{"formula": "a-SiO2 surface with an areal OH density of 4.1 × 10¹⁴ cm⁻²", "case": "reaction (O)2BCl* + H2O → (O)2B(OH)* + HCl (co-reactant's ligand exchange; following O-H* + BCl3 → O-BCl2* + HCl and then O-H* + O-BCl2* → (O)2BCl* + HCl; the grafted B is bonded to two O of the surface), periodic cell with a 1.45 nm² cross section", "xc": "rev-vdW-DF2//r²SCAN+rVV10", "remark": "r2SCAN+rVV10 missed its lab check on barriers; one patch of a glass that a learned potential made", "forward barrier from the adsorbed state [eV]": 0.38, "TS energy relative to isolated reactants [eV]": -0.04, "backward activation energy from the adsorbed product complex [eV]": 0.65, "overall ΔE‡ including the desorption step (greatest rise from any state to any that follows it) [eV]": 0.38}
{"formula": "IrSi", "sg": "Pnma", "case": "Ru migration by the interstitial mechanism, axes b < a < c", "xc": "r²SCAN", "remark": "not checked against measurements", "activation energy for migration in the [010] direction [eV]": 1.88, "activation energy for migration in three dimensions [eV]": 2.56, "solution energy at the highest saddle point, relative to bulk Ru [eV]": 4.18}
{"formula": "N_O+F near the a-SiO2/a-InGaZnO4 interface (model 2)", "case": "z = 3.5 Å into amorphous InGaZnO4, with z = 0 at interface 1", "xc": "r²SCAN", "remark": "one site in one model; one charge is only metastable; includes a wider rearrangement of the stack; an unsure charge correction; the same calculation in HSE06 missed its lab check", "(+5/+4) charge transition level above the a-InGaZnO4 VBM [eV]": -1.38}
{"formula": "clean Ru(0001) surface", "case": "C atom (in C6H14NSi; bonded to 3 H and C; one of 4 alike) of reacted SiH3(NiPr2) (split into C6H14NSi (on Ru) and 3 × H (on Ru)), at a coverage of 0.99/nm²", "xc": "r²SCAN ΔSCF on r²SCAN+rVV10 geometries", "remark": "not checked against measurements; other products may be lower; the hole is probably overscreened in this small cell; a charge-transfer final state, so the main line may lie higher", "C 1s binding energy shift with respect to C bound to 3 H and another C in gaseous SiH3(NiPr2) (adsorbate-free surface's work function added) [eV]": -0.67}